DFT results

hydroxyl-covered wurtzite-type ZnO(0001) bearing 5.6 bridge-bonded OH groups per square nanometer, Si atom (bonded to 3 H and N) of intact adsorbed trisilylamine, coverage 0.92 per nm² / HSE06 ΔSCF on r2SCAN+rVV10 geometries (remark: not checked against measurements; the slab has an unscreened polarization field; at best metastable, as a reacted form is lower; a bond of the surface opens) / chemical shift of the silicon 2p3/2 binding energy relative to silicon bound to 3 H and N in SiH3(NSi2H6) vapour -2.89 eV
(101) surface of α-cristobalite SiO2 with a single-silanol density of 4.9 nm⁻², Si atom (in C2H9N2Si; bonded to H and 2 N, and to O of the surface) of the adsorbed product of the step O-SiH(NMe2)2* + NH3 → O-SiH(NH2)(NMe2)* + HNMe2 (earlier: SiH(NMe2)3 binds at O-H and loses NMe2 as HNMe2), coverage 0.61 per nm² / HSE06 ΔSCF on r2SCAN+rVV10 geometries (remark: not checked against measurements; the product may have lower forms) / Si 2p3/2 BE shift relative to Si bonded to H and 3 N in gaseous SiH(NMe2)3 1.42 eV
Ru(0001) fully covered with fcc-site H, Si atom (in a molecule with no bond to the surface; bonded to 2 N and 2 C) of intact adsorbed SiMe2(NMe2)2, coverage 0.99 per nm² / PBEsol ΔSCF on r2SCAN+rVV10 geometries (remark: not checked against measurements; at best metastable, as a reacted form is lower; the hole is probably overscreened in this small cell) / core-level Si 2p3/2 binding-energy shift (relative to Si bonded to 2 N and 2 C in gaseous SiMe2(NMe2)2, after adding the adsorbate-free surface's work function) -0.22 eV
bare monoclinic HfO2(001), Si atom (bonded to 3 H and Si, and to O and Hf of the surface) of intact adsorbed Si2H6, coverage 0.95 per nm² / PBEsol ΔSCF on r2SCAN+rVV10 geometries (remark: not checked against measurements; the surface is metastable, as it has a lower form; at best metastable, as a reacted form is lower; a bond of the surface opens) / Si 2p3/2 binding energy shift relative to Si bonded to 3 H and Si in gas-phase Si2H6 0.21 eV